Calculated properties

DFT (r2SCAN) run on Zn2AgSc (space group Fm-3m, cubic), neutral Sc monovacancy, supercell size: 32 atoms, reference: pure elements finished: formation energy E_f = 1.3 eV
DFT (r2SCAN) run on (010) ordered W0.5Mo0.5 surface (space group Amm2, orthorhombic), t_film = 6.7 Å (remark: doubtful) finished: density of states within about 0.2 eV of the Fermi energy = 0.941 states/eV per atom
vdW-DF-cx run on PbLa2I2 (space group P-3m1, trigonal) finished: theoretical E_LUMO − E_HOMO = 0.188 eV
r2SCAN+SOC run on (010) BiSn5Se6 surface (space group C2/m, monoclinic), t_film = 12.4 Å finished: density of states within about 0.2 eV of the Fermi energy = 0.274 states/eV per atom
DFT-LDA run on Ag4ZnIn2 (space group C2/m) (remark: doubtful: it includes the strain energy of another functional's geometry) finished: E_form = 0.0 eV/atom
hybrid DFT (HSE06) run on Ag5Cu3Ti (space group Imm2, orthorhombic) (remark: doubtful: it includes the strain energy of another functional's geometry) finished: mixing enthalpy with respect to I4/mmm TiCu8 and I4/mmm TiAg8 = 55.52 meV per atom
sX-LDA run on AlCdCl4 (space group P-1, triclinic) finished: theoretical energy gap = 3.3 eV
EV93 run on Mo5WN6 (space group R32, rhombohedral), Zr-for-Mo substitution (site 1 of 3), 1-in-20 replacement finished: density of states within about 0.4 eV of the Fermi energy = 0.551 states/eV per atom
DFT (PBEsol) run on Ga4AlPSb4 (space group Imm2) finished: VRH shear modulus G = 33.25 GPa, VRH-averaged elastic modulus E = 83.55 GPa, polycrystalline Poisson's ratio ν (Hill average) = 0.256, Vickers hardness (empirical model) = 5.021 GPa, longitudinal wave velocity of the polycrystalline aggregate = 4.455 km s⁻¹, isotropic aggregate V_S = 2.550 km s⁻¹
hybrid DFT (HSE06) run on PtPdSi (space group P4/nmm), In substituting for Si, 1 in 8 finished: density of states within about 0.4 eV of the Fermi energy = 0.113 states/eV per atom
DFT (PBEsol) run on (11-20) Ga3In2PSb4 surface (space group R3m, rhombohedral), t_film = 8.7 Å finished: ionization potential = 4.7 eV
DFT (r2SCAN) run on AuRb4Br3 (space group Cmmm, orthorhombic), neutral Au monovacancy, supercell of 32 atoms finished: theoretical widest DOS gap near the Fermi level E_F = 3.040 eV, theoretical E_LUMO − E_HOMO = 0.551 eV
N12 run on GaInPd2Ca, slab model of the (100) surface, thickness ≈ 9 Å, indices referred to the ordered cell finished: theoretical energy gap = 0.0 eV
hybrid DFT (HSE06) run on CuCo3, slab model of the (11-20) surface, ≈7-Å-thick layer, film plane {110} in the underlying cubic frame, outermost Cu exchanged for Pd finished: magnetic moment = 1.5 μ_B/atom
DFT (r2SCAN) run on Ti2NbRuAl4 (space group Pmmm), Ta substituting for Nb, 1 in 4 finished: density of states within about 0.4 eV of the Fermi energy = 0.605 states/eV per atom
hybrid DFT (HSE06) run on TiW2HfO8 (space group Imm2, orthorhombic), N-for-O substitution (site 1 of 4), 12.5% N doping (remark: doubtful: a missing or small moment may come from starting with too little spin, or none) finished: density of states within about 0.4 eV of the Fermi energy = 0.196 states/eV per atom
PET-MAD-S 1.6 (machine-learned potential) run on (110) Sn4Zn2Sr3 surface (space group C2/m, monoclinic), t_film = 8.7 Å finished: surface energy σ = 0.6 J/m2
DFT-LDA run on SnGeS2SeTe (space group P1, triclinic) finished: density of states within about 0.4 eV of the Fermi energy = 0.192 states/eV per atom
DFT (r2SCAN) run on InAgNi2 (space group P-6m2, hexagonal), Hg-for-Ag substitution (site 2 of 3), 1-in-9 replacement finished: density of states within about 0.4 eV of the Fermi energy = 0.896 states/eV per atom
DD-RSH-CAM run on SrAlNbO5 (space group C2/c), Ta substituting for Nb, 1 in 4 finished: theoretical widest DOS gap near the Fermi level E_F = 6.376 eV, theoretical E_LUMO − E_HOMO = 6.376 eV
PBE0-1/3 run on AlMnTlF6 (space group P312, trigonal), neutral native Al interstitial, supercell of 27 atoms finished: theoretical E_LUMO − E_HOMO = 2.776 eV, total magnetic moment per cell = 14 Bohr magnetons, largest local magnetic moment (spin contribution) = 4.475 Bohr magnetons
optB88-vdW run on GeBi2Te4 (space group R-3m, rhombohedral), Re-for-Bi substitution, 1-in-8 replacement finished: total magnetic moment per cell = 1.938 Bohr magnetons, largest local magnetic moment (spin contribution) = 1.165 Bohr magnetons
DFT (PBEsol) run on BaSrW2O8 (space group I-4m2) (remark: without LO-TO splitting) finished: maximum zone-center phonon frequency (no LO-TO splitting) = 954 cm-1
vdW-DF3-opt1 run on (100) AgNiLaSi2 surface (space group P4/nmm, tetragonal), t_film = 8.3 Å finished: theoretical energy gap = 0.0 eV